First-principles data

CsKPbF6 (space group P3m1), -3% biaxial strain in the (0001) plane, other dimensions held / DFT-r2SCAN / min. optical phonon freq. at Γ (imag. as negative): 20.45 1/cm / ⟨ε∞⟩: 2.353 / zero-frequency electronic refractive index (directional average): 1.534 / extraordinary minus ordinary refractive index: -0.021
Cu₂LuLaO₂Se₂ (space group P4mm, No. 99), -1% biaxial strain in the (100) plane / DFT-r2SCAN / min. optical phonon freq. at Γ (imag. as negative): 50.12 1/cm / ⟨ε∞⟩: 7.338 / zero-frequency electronic refractive index (directional average): 2.709
Sc2NiSb (space group Amm2) / DFT-HSE06 / min. optical phonon freq. at Γ (imag. as negative): 96.73 1/cm
CdSn₃O₄ (space group Amm2, No. 38), on the lattice of Sn3ZnO4 / r²SCAN+rVV10 / min. optical phonon freq. at Γ (imag. as negative): 73.13 1/cm
SeO2 (space group P42/mbc) / r²SCAN+D3(BJ) / min. optical phonon freq. at Γ (imag. as negative): 47.65 1/cm
NbS₂F₂ (space group P1̄, No. 2) / SevenNet-l3i5+D3(BJ) (machine-learned potential) / min. optical phonon freq. at Γ (imag. as negative): 119.7 1/cm
ZnSn₂Cd₂Se₅ (space group R3m, No. 160) / DFT-PBEsol / min. optical phonon freq. at Γ (imag. as negative): -29.12 1/cm
InNiCoMn (space group F4̄3m, No. 216) / PET-OMat-S (machine-learned potential) / min. optical phonon freq. at Γ (imag. as negative): 188.2 1/cm
SnInMg₂Sr (space group I4mm, No. 107), +5.4% shear strain between [110] and [001] / DFT-PBEsol / min. optical phonon freq. at Γ (imag. as negative): 69.19 1/cm
Mg2BrI3 (space group Pm), +3% uniaxial strain along [010] / DFT (LDA) / min. optical phonon freq. at Γ (imag. as negative): 64.62 1/cm
Mg4TiAg (space group P4/mmm) / PET-MAD-S 1.6 (machine-learned potential) / min. optical phonon freq. at Γ (imag. as negative): 84.14 1/cm
HfSi₂ (space group Cmcm, No. 63), on the lattice of NbSi2 / PET-OMat-S (machine-learned potential) / min. optical phonon freq. at Γ (imag. as negative): 126.0 1/cm
MoNbTa₂S₈ (space group Pmm2, No. 25) / r²SCAN+D3(BJ) / min. optical phonon freq. at Γ (imag. as negative): 22.54 1/cm
Ca4Ni (space group Pm-3m) / HISS / min. optical phonon freq. at Γ (imag. as negative): 72.67 1/cm
Cd₄SSe₃ (space group R3m, No. 160), -1% biaxial strain in the (0001) plane / DFT-r2SCAN / min. optical phonon freq. at Γ (imag. as negative): 27.08 1/cm
Zn₃Cd₂BeTe₆ (space group P3m1, No. 156) / DFT-PBEsol / min. optical phonon freq. at Γ (imag. as negative): 21.64 1/cm
InCuFeTi (space group F4̄3m, No. 216) / PET-OMat-S (machine-learned potential) (remark: not the ground state) / min. optical phonon freq. at Γ (imag. as negative): 151.1 1/cm
Al₂InScN₄ (space group P4̄m2, No. 115), -2.4% biaxial strain in the (100) plane / DFT-r2SCAN / min. optical phonon freq. at Γ (imag. as negative): 114.6 1/cm / isotropic average of the lattice thermal conductivity tensor at 300 K: 66.62 W m-1 K-1 / basal-plane (⊥ c) lattice thermal conductivity at T = 300 K: 86.99 W m-1 K-1 / lattice thermal conductivity parallel to c (300 K): 25.88 W m-1 K-1 / average lattice thermal conductivity of the isotopically pure crystal at 300 K: 66.88 W m-1 K-1
LuLi₃Br₆ (space group R3, No. 146) / SevenNet-l3i5 (machine-learned potential) / min. optical phonon freq. at Γ (imag. as negative): 52.30 1/cm
MgCd3SSe3 (space group R3m), +2% biaxial strain in the (0001) plane, other dimensions held / PET-OMat-S (machine-learned potential) / min. optical phonon freq. at Γ (imag. as negative): 31.46 1/cm
SnPbSe₂ (space group P4/mmm, No. 123) / PET-OMAD-S (machine-learned potential) / min. optical phonon freq. at Γ (imag. as negative): -43.65 1/cm
GaAgY₄ (space group P4/mmm, No. 123) / MACE-MPA-0 (machine-learned potential) / min. optical phonon freq. at Γ (imag. as negative): 54.92 1/cm
AlCuTi₂ (space group Pmmm, No. 47) / PET-OMAD-S (machine-learned potential) / min. optical phonon freq. at Γ (imag. as negative): 155.8 1/cm
CdGa2Se4 (space group P-42m), on the lattice of CdGa2S4 / DFT-PBEsol / min. optical phonon freq. at Γ (imag. as negative): 47.11 1/cm / ⟨ε∞⟩: 8.400 / zero-frequency electronic refractive index (directional average): 2.898 / extraordinary minus ordinary refractive index: -0.031; vs expt.: unstrained CdGa2Se4 (I-4): electronic permittivity 6.7 (in the basal plane)
PtCaSiN (space group P4/nmm, No. 129) / PET-OMAD-S (machine-learned potential) / min. optical phonon freq. at Γ (imag. as negative): 89.82 1/cm
AlGaAsSb (space group Cc) / PET-OMAD-S (machine-learned potential) / min. optical phonon freq. at Γ (imag. as negative): 66.68 1/cm
Ga₂In₅Sb₇ (space group I4̄m2, No. 119) / DFT-r2SCAN / min. optical phonon freq. at Γ (imag. as negative): 29.47 1/cm
Al₅PtIr₄ (space group P4/mmm, No. 123) / PET-MAD-S 1.6 (machine-learned potential) (remark: doubtful: it relaxed to a cell whose proportions differ from the given one's by over 8%) / min. optical phonon freq. at Γ (imag. as negative): 60.25 1/cm
TiZr₂N (space group P6₃/mmc, No. 194) / DFT-PBEsol / min. optical phonon freq. at Γ (imag. as negative): 49.71 1/cm
BaBSe₃ (space group P1, No. 1) / SevenNet-0 (machine-learned potential) / min. optical phonon freq. at Γ (imag. as negative): 29.29 1/cm
PtTi₃ (space group Pm3̄n, No. 223), at 3 GPa / SevenNet-0 (machine-learned potential) / min. optical phonon freq. at Γ (imag. as negative): 74.59 1/cm
PbLu₂Cl₂ (space group R3̄m, No. 166) / optB88-vdW / min. optical phonon freq. at Γ (imag. as negative): 86.51 1/cm